DFT results

When ordered Ta₀.₇₅Nb₀.₂₅SbO [P1] is calculated with GGA-PBEsol, the calculated energy gap is 0.0 eV.
When V2S5 [P21/m] is calculated with HLE17, the calculated energy gap is 0.0 eV.
We ran GGA-PBEsol on ordered In₀.₆Al₀.₄As₀.₂Sb₀.₈ [R3m] (+2% biaxial strain in the (10-10) plane) and found that its calculated energy gap is 0.0 eV.
When RhGeO₄ [Cmmm] (-1% uniaxial strain along [010]) is calculated with HSE, the calculated energy gap is 0.0 eV.